r²SCAN+rVV10 gives the Pt(111) surface carrying 11.2 adsorbed bromine atoms per nm², with no termination before adsorption (surface unit cell of 0.80 nm²) (remark: a rebuilt layer, which a real surface needn't reach; from a provisional projection; r2SCAN+rVV10's magnetism here may be an artefact) an arithmetic mean of the Br-Pt ICOHP over added Br atoms bonded to 2 Pt of -2.05 eV and a mean BO(Br–Pt) by ICOBI, added Br bonded to 2 Pt of 0.34.